Calculated properties

[r2SCAN+rVV10] hydroxylated wurtzite ZnO(10-10) with 3.0 terminal OH, 3.0 bridging OH and 3.0 H2O per nm², surface O atom (bonded to H and Zn, and to Al of the adsorbate; donating an H bond to O; level with the adsorbate-free surface's top heavy atom) beside the adsorbed product of the step O-H* + AlMe2(OiPr) → O-AlMe(OiPr)* + CH4, coverage = 0.75/nm2 (remark: the product may have lower forms): internuclear distance of the oxygen-hydrogen bond = 1.00 Å, internuclear distance of the oxygen-zinc bond = 1.97 Å, O–Al(ads) bond length = 1.79 Å, r(H···O) as hydrogen-bond donor = 1.73 Å